Ca2InVO6 in P21/c by CHGNet 0.3.0 (machine-learned potential) -> minimum optical phonon frequency ω_min at the Γ point (imaginary modes negative) -416.5 1/cm
HfTiO4 in P-4m2 by DFT (PBE) -> minimum optical phonon frequency ω_min at the Γ point (imaginary modes negative) -138.6 1/cm
Fe2Co5Cu3 in P3m1 by SevenNet-0 (machine-learned potential) -> minimum optical phonon frequency ω_min at the Γ point (imaginary modes negative) 27.34 1/cm
Rb2PbO3 in Cmcm by SevenNet-0 (machine-learned potential) -> minimum optical phonon frequency ω_min at the Γ point (imaginary modes negative) -66.82 1/cm
CsCl-type MgAu, -1.5% biaxial strain in the (111) plane by DFT (PBE) -> minimum optical phonon frequency ω_min at the Γ point (imaginary modes negative) 182.5 1/cm
Ga8P3NAs4 in R3m by DFT (r2SCAN) -> minimum optical phonon frequency ω_min at the Γ point (imaginary modes negative) 64.56 1/cm
Ga2AlAs3 in Imm2 by DFT-LDA -> minimum optical phonon frequency ω_min at the Γ point (imaginary modes negative) 75.91 1/cm
cubic SrTiO3 in Pm-3m, +2.4% biaxial strain in the (110) plane, other dimensions held by rigid-ion Morse (force field) -> minimum optical phonon frequency ω_min at the Γ point (imaginary modes negative) 142.3 1/cm
Ga2SeS in P-6m2, -0.5% biaxial strain in the (0001) plane by PET-OMat-S+D3(BJ) (machine-learned potential) -> minimum optical phonon frequency ω_min at the Γ point (imaginary modes negative) 20.63 1/cm
Zn2SeTe in P3m1, +2% uniaxial strain along [0001] by DFT-LDA -> minimum optical phonon frequency ω_min at the Γ point (imaginary modes negative) 45.77 1/cm
HfWNb2O8 in Pmmm by MACE-MPA-0 (machine-learned potential) (remark: doubtful: it relaxed to a cell whose proportions differ from the given one's by over 8%) -> minimum optical phonon frequency ω_min at the Γ point (imaginary modes negative) -54.38 1/cm
PbSi9 in I-4 by PET-OMat-S (machine-learned potential) -> minimum optical phonon frequency ω_min at the Γ point (imaginary modes negative) 101.7 1/cm
WMoN2 in P3m1 by revPBE -> minimum optical phonon frequency ω_min at the Γ point (imaginary modes negative) 91.40 1/cm
RbNaH2O2 in Pm, -2% uniaxial strain along [001] by DFT (PBEsol) -> minimum optical phonon frequency ω_min at the Γ point (imaginary modes negative) -204.2 1/cm, mean electronic dielectric constant ε∞ 2.352
HgTe in P3221, +2% biaxial strain in the (0001) plane, other dimensions held by PET-OMat-S+D3(BJ) (machine-learned potential) -> minimum optical phonon frequency ω_min at the Γ point (imaginary modes negative) 21.50 1/cm
TaSiC2 in R3m by MACE-MPA-0 (machine-learned potential) -> minimum optical phonon frequency ω_min at the Γ point (imaginary modes negative) 131.9 1/cm
InGaSe2 in P4/mmm by MACE-MPA-0 (machine-learned potential) -> minimum optical phonon frequency ω_min at the Γ point (imaginary modes negative) 44.59 1/cm
BN in Fmm2, -1.5% biaxial strain in the (010) plane by rev-vdW-DF2 -> minimum optical phonon frequency ω_min at the Γ point (imaginary modes negative) 735.2 1/cm
HfZrNb2N4 in Pmm2 by PET-MAD-S 1.6 (machine-learned potential) -> minimum optical phonon frequency ω_min at the Γ point (imaginary modes negative) 151.2 1/cm
SnSiGe2 in I-42d, +1% uniaxial strain along [001] by PET-MAD-S 1.6 (machine-learned potential) -> minimum optical phonon frequency ω_min at the Γ point (imaginary modes negative) 72.16 1/cm
In3P2As in Imm2 by PET-OMat-S (machine-learned potential) -> minimum optical phonon frequency ω_min at the Γ point (imaginary modes negative) 57.91 1/cm
MoSeTe in P-3m1, -3.6% biaxial strain in the (0001) plane, other dimensions held by PET-OMAD-S+D3(BJ) (machine-learned potential) -> minimum optical phonon frequency ω_min at the Γ point (imaginary modes negative) 38.11 1/cm
K3Na2Br5 in I4/mmm by DFT (PBEsol) -> minimum optical phonon frequency ω_min at the Γ point (imaginary modes negative) 21.38 1/cm
rutile TiO2 in P42/mnm, +1.5% biaxial strain in the (001) plane, other dimensions held by DFT (PBEsol) -> minimum optical phonon frequency ω_min at the Γ point (imaginary modes negative) -103.3 1/cm
ZrTiSe4, sheet, -0.8% biaxial strain in its plane by GFN1-xTB (tight binding) -> minimum optical phonon frequency ω_min at the Γ point (imaginary modes negative) 45.16 1/cm
alpha-quartz-type CO2 by DFT (PBEsol) -> minimum optical phonon frequency ω_min at the Γ point (imaginary modes negative) 197.7 1/cm, mean electronic dielectric constant ε∞ 3.485
Zn3SeTe2 in Imm2 by DFT (PBEsol) -> minimum optical phonon frequency ω_min at the Γ point (imaginary modes negative) 57.25 1/cm
zinc-blende ZnS in F-43m, +1% biaxial strain in the (111) plane by WC -> minimum optical phonon frequency ω_min at the Γ point (imaginary modes negative) 274.8 1/cm
InSe in I4/mcm by MACE-MPA-0 (machine-learned potential) -> minimum optical phonon frequency ω_min at the Γ point (imaginary modes negative) -32.35 1/cm
Ga3Al2As5 in R3m by DFT (PBE) -> minimum optical phonon frequency ω_min at the Γ point (imaginary modes negative) 43.34 1/cm
Ag2HgGe in F-43m by PBE+D3(BJ) -> minimum optical phonon frequency ω_min at the Γ point (imaginary modes negative) 65.81 1/cm
CuPt-ordered In2PAs in R3m, +3% biaxial strain in the (0001) plane by DFT (PBE) -> minimum optical phonon frequency ω_min at the Γ point (imaginary modes negative) 48.25 1/cm